[HISS] interstitial H near the interface of nitrided SiO2 on Si(110), 5.1 Å into the amorphous SiO2 from interface 2, bonded to 1 O at charge +1, bonded to 1 Si at charge -1 (remark: one site in one model; a metastable level in HSE06; its depth differs with its charge; the same calculation in HSE06 missed its lab check): ε(0/-1) − E_VBM, Si = 0.12 eV
[HISS] O vacancy near the interface of a HfO2 and SiO2 bilayer on Si(001), HfO2 outermost, 2.3 Å into the amorphous SiO2 from interface 3, the second interface of SiO2 with HfO2, at a site bonded to 2 Si (remark: one site in one model; one charge is only metastable; not converged with the cell's size; the same calculation in HSE06 missed its lab check): ε(+1/0) − E_VBM, Si = -0.83 eV